Computed values

With GGA-PBEsol, we obtain for Sc2GeTe4 (Fd-3m) a C44 of 8.16 GPa, a ν_VRH of 0.414, an aggregate compressional wave velocity VP of 3.224 km s⁻¹, a polycrystalline shear wave velocity of 1.233 km s⁻¹ and a Debye temperature (elastic) of 132.4 K.

Calculations on Mn4LaCaAs4 (P4/mmm) with SevenNet-0 (machine-learned potential) yield a C44 of 17.74 GPa, a ν_VRH of 0.344, an aggregate compressional wave velocity VP of 3.397 km s⁻¹, a polycrystalline shear wave velocity of 1.657 km s⁻¹ and a Debye temperature (elastic) of 210.2 K.